DFT-PBEsol run on monolayer GeS (SnS type), biaxial strain: -1%, starting geometry for relaxation: polar (remark: not checked against measurements) finished: 2D stress σ along the armchair direction (σ > 0 for tension) = -0.58 N/m, normal component of the 2D stress tensor along zigzag (tension-positive convention) = -0.89 N/m
DFT-PBEsol run on monolayer SnSe (SnS type), +4% armchair strain, transverse lattice parameter fixed, optimized from a polar starting geometry (remark: not checked against measurements) finished: 2D stress σ along the armchair direction (σ > 0 for tension) = 1.06 N/m, normal component of the 2D stress tensor along zigzag (tension-positive convention) = 0.82 N/m
DFT-r2SCAN run on monolayer SnTe (SnS type), +2% armchair strain, transverse lattice parameter fixed, optimized from a polar starting geometry (remark: not checked against measurements) finished: 2D stress σ along the armchair direction (σ > 0 for tension) = 0.30 N/m, normal component of the 2D stress tensor along zigzag (tension-positive convention) = 0.29 N/m
r2SCAN+rVV10 run on single-layer SnS with the SnS structure, under -2% uniaxial strain along the zigzag direction, armchair lattice constant fixed, relaxed from a polar initial structure (remark: not checked against measurements) finished: 2D stress σ along the armchair direction (σ > 0 for tension) = -0.34 N/m, normal component of the 2D stress tensor along zigzag (tension-positive convention) = -0.86 N/m
DFT (LDA) run on monolayer GeSe (SnS type), biaxial strain: +4%, starting geometry for relaxation: polar (remark: not checked against measurements) finished: 2D stress σ along the armchair direction (σ > 0 for tension) = 1.79 N/m, normal component of the 2D stress tensor along zigzag (tension-positive convention) = 2.74 N/m